r²SCAN+rVV10 predicts that Si(111), with one OH on each top Si atom, after replacing 5.2 OH per nm² by Cl (1.15 nm² cell) (remark: from a provisional projection) has a Cl-Si ICOHP (avg.), added Cl attached to 1 Si of -6.95 eV and a mean Cl-Si bond order (ICOBI) for added Cl bonded to 1 Si of 0.88.

r²SCAN+rVV10 gives α-quartz SiO2(10-10) with 7.6 vicinal silanols per nm², after replacing 7.6 OH per nm² by Cl (1.31 nm² cell) (remark: from a provisional projection) a Cl-Si ICOHP (avg.), added Cl attached to 1 Si of -8.35 eV and a mean Cl-Si bond order (ICOBI) for added Cl bonded to 1 Si of 0.92.